Calculated properties

## YbP [Fm-3m]
DFT (r2SCAN) results
spin moment of Yb: 0.49 μB
experimental value: ordered moment = 0.79 μB (for Yb)

## NaYbS2 [R-3m]
optB88-vdW results
spin moment of Yb: 0.49 μB

## CdS<sub>4</sub>Yb<sub>2</sub> thiospinel
revTPSS results
spin moment of Yb: 0.62 μB

## KYbSiS4 [P21]
r2SCAN0 results
spin moment of Yb: 0.99 μB